Calculated properties

| formula | symmetry | case | theory | remark | result | observed |
|---|---|---|---|---|---|---|
| CrO$_{6}$Sr$_{2}$Ta | No. 87 | - | PBEsol+DMFT | not the ground state | largest long-lived d-shell local moment in the paramagnetic state 2.891 Bohr magnetons; largest instantaneous d-shell magnetic moment 3.041 Bohr magnetons | - |
| Ir$_{2}$TiY | No. 123 | - | DFT (PBEsol) | - | bulk elastic modulus 182 GPa | - |
| Hf$_{2}$Se$_{6}$Sn | No. 148 | - | rVV10 | without LO-TO splitting | ω$_{max}$(Γ) 210 cm-1 | - |
| CrB-type ScSi | - | uniaxial [010] strain of -3%, laterally clamped | AM05 | - | D(E) averaged from about 0.2 eV below to about 0.2 eV above E$_{F}$ 0.522 states/eV per atom; mean Fermi velocity ⟨v$_{F}$⟩ 4.300 10⁵ m/s | - |
| Br$_{5}$I$_{3}$Mg$_{2}$V$_{2}$ | No. 8 | - | r2SCAN+D3(BJ)-ATM | not the ground state; doubtful | effective mass of electrons 1.52 m_0 | - |
| PtNi | R-3m | +1% biaxial strain in the (11-20) plane | DFT (r2SCAN) | - | net magnetization 0.6 Bohr magnetons per atom | unstrained PtNi (disordered, Fm-3m): saturation moment per atom = 0.25 μB (disordered, vibrating sample magnetometer) |
| IrPtCu2Al4 | P3m1 | - | PET-OMat-S (machine-learned potential) | - | lowest ω$_{opt}$(Γ) (< 0 if imaginary) 72.79 cm-1 | - |
| GaHfTiZn | No. 119 | - | PET-OMAD-S (machine-learned potential) | - | V/N 16 Å3/atom | - |
| B$_{2}$W$_{2}$Zr | No. 139 | - | TM | - | formation energy per atom -0.4 eV atom⁻¹ | - |
| Mg$_{2}$O$_{8}$Sb$_{2}$Sr | No. 148 | lattice fixed to that of SrMg$_{2}$P$_{2}$O$_{8}$ | PBEsol+D3(BJ) | - | calculated direct gap E$_{g}$,dir 2.283 eV | - |
| Mg$_{5}$S$_{3}$SeTe | No. 44 | external pressure of 1 GPa | DFT (PBEsol) | - | total (electronic + ionic) dielectric constant 7 | - |
| As$_{2}$BeCs$_{4}$ | No. 166 | - | PET-OMat-S (machine-learned potential) | - | formation energy per atom -0.4 eV atom⁻¹ | - |
| Br$_{2}$CdO$_{2}$PbSr | No. 8 | - | mTASK | - | direction-averaged hole mass m$_{h}$ (harmonic mean) 1.961 m_0 | - |
| Se$_{6}$Ti$_{2}$Zr | No. 148 | (0001)-plane biaxial strain: +3% | GFN1-xTB (tight binding) | doubtful: it relaxed to a cell whose proportions differ from the given one's by over 8%; without LO-TO splitting | ω$_{max}$(Γ) 222 cm-1 | - |
| B1 PbSe | - | under uniaxial strain of -2.4% in the [111] direction | DFT (LDA) | - | lowest ω$_{opt}$(Γ) (< 0 if imaginary) 56.73 cm-1 | - |
| ZrIrPtZn | I-4m2 | - | r2SCAN+D3(BJ) | - | D(E) averaged from about 0.2 eV below to about 0.2 eV above E$_{F}$ 0.289 states/eV per atom; mean Fermi velocity ⟨v$_{F}$⟩ 7.852 10⁵ m/s | - |